A neutral v$_\text{N}$ center (next to 4 Hf, 1 Ti and 1 V) in HfTi$_2$VN$_4$ (space group P4mm) (32-atom cell) was studied in r²SCAN, where its mean radial shift ⟨Δr⟩ of the defect's first neighbours (negative if inward) equals -0.002 Å and its largest displacement magnitude among host-lattice atoms equals 0.054 Å. A neutral As$_\text{Nb}$ center in BaNbAs (space group P4/nmm) (24-atom cell) was studied in r²SCAN, where its mean radial shift ⟨Δr⟩ of the defect's first neighbours (negative if inward) equals -0.031 Å and its largest displacement magnitude among host-lattice atoms equals 0.289 Å. A neutral Al vacancy in Y3CuAl3Ge2 (space group P31m) (27-atom cell) was studied in r²SCAN, where its mean radial shift ⟨Δr⟩ of the defect's first neighbours (negative if inward) equals 0.062 Å and its largest displacement magnitude among host-lattice atoms equals 0.128 Å. A neutral Pd$_\text{Co}$ center in V$_6$CoPd (space group Pm-3) (32-atom cell) was studied in r²SCAN, where its mean radial shift ⟨Δr⟩ of the defect's first neighbours (negative if inward) equals 0.066 Å and its largest displacement magnitude among host-lattice atoms equals 0.071 Å. Within r²SCAN, a neutral Ge vacancy (site 3 of 8) in SnSiGe2 (space group P1) (32-atom cell) is found to have a mean radial shift ⟨Δr⟩ of the defect's first neighbours (negative if inward) of -0.481 Å and a largest displacement magnitude among host-lattice atoms of 1.984 Å. A neutral Al$_\text{Cu}$ center in CrCuAl (space group P4/nmm) (24-atom cell) was studied in r²SCAN, where its mean radial shift ⟨Δr⟩ of the defect's first neighbours (negative if inward) equals 0.023 Å and its largest displacement magnitude among host-lattice atoms equals 0.079 Å. A neutral V$_\text{Au}$ center (site 1 of 2) in Au$_2$Cu$_4$Sn$_5$Bi (space group P3m1) (36-atom cell) was studied in r²SCAN, where its mean radial shift ⟨Δr⟩ of the defect's first neighbours (negative if inward) equals -0.113 Å and its largest displacement magnitude among host-lattice atoms equals 0.129 Å. A neutral Si$_\text{Mg}$ center in Mg$_3$RhAl$_3$Si$_2$ (space group P31m) (54-atom cell) was studied in r²SCAN, where its mean radial shift ⟨Δr⟩ of the defect's first neighbours (negative if inward) equals -0.051 Å and its largest displacement magnitude among host-lattice atoms equals 0.158 Å. Within PBEsol, a neutral V$_\text{Pd}$ center (site 2 of 4) in Ta$_2$CrPd$_9$ (space group P4/mmm) (24-atom cell) is found to have a mean radial shift ⟨Δr⟩ of the defect's first neighbours (negative if inward) of -0.032 Å and a largest displacement magnitude among host-lattice atoms of 0.066 Å. A neutral V$_\text{Te}$ center (site 5 of 9) in InSb$_5$Te$_9$ (space group P3m1) (45-atom cell) was studied in r2SCAN+D3(BJ), where its mean radial shift ⟨Δr⟩ of the defect's first neighbours (negative if inward) equals -0.108 Å and its largest displacement magnitude among host-lattice atoms equals 0.182 Å. Within r²SCAN, a neutral V$_\text{Au}$ center (next to 8 Al and 3 Au) in CoAu$_3$Al$_6$ (space group P3m1) (40-atom cell) is found to have a mean radial shift ⟨Δr⟩ of the defect's first neighbours (negative if inward) of -0.115 Å and a largest displacement magnitude among host-lattice atoms of 0.274 Å. Within r²SCAN, a neutral V$_\text{Se}$ center (site 3 of 3) in Cd$_7$Se$_5$Te$_2$ (space group I-4m2) (28-atom cell) is found to have a mean radial shift ⟨Δr⟩ of the defect's first neighbours (negative if inward) of -0.012 Å and a largest displacement magnitude among host-lattice atoms of 0.837 Å. Within r²SCAN, a neutral V$_\text{Ni}$ center (site 3 of 3) in Ca$_4$Ni$_3$Bi$_8$ (space group P-4m2) (30-atom cell) is found to have a mean radial shift ⟨Δr⟩ of the defect's first neighbours (negative if inward) of -0.360 Å and a largest displacement magnitude among host-lattice atoms of 0.443 Å. A neutral Al$_\text{Ti}$ center (next to 3 Al, 3 Cu and 6 Ti) in Ti$_2$CuAl$_3$ (space group P3m1) (24-atom cell) was studied in r²SCAN, where its mean radial shift ⟨Δr⟩ of the defect's first neighbours (negative if inward) equals -0.001 Å and its largest displacement magnitude among host-lattice atoms equals 0.070 Å. A neutral N vacancy (site 1 of 4) in Sc7AlN8 (space group P2/m) (32-atom cell) was studied in r²SCAN, where its mean radial shift ⟨Δr⟩ of the defect's first neighbours (negative if inward) equals 0.063 Å and its largest displacement magnitude among host-lattice atoms equals 0.074 Å. Within r²SCAN, a neutral V$_\text{Mn}$ center (site 1 of 2) in MgMn$_2$SnO$_6$ (space group R3) (40-atom cell) is found to have a mean radial shift ⟨Δr⟩ of the defect's first neighbours (negative if inward) of 0.244 Å and a largest displacement magnitude among host-lattice atoms of 0.282 Å.